When the reaction N2O* → N2* + O* on Rh(111) precovered with 9.9 O per nm² (1.01 nm² cell) is calculated with RPBE//rev-vdW-DF2 (remark: the barrier may be far too high, as the path may not begin at the reactant's lowest pose; the layer rearranges into a higher form than its reference, and a lower one may exist; the search may have missed a lower arrangement of the layer; it binds differently on the clean surface), the ΔE$_a$,app (covered − clean), with gas-phase reference states is 1.38 eV.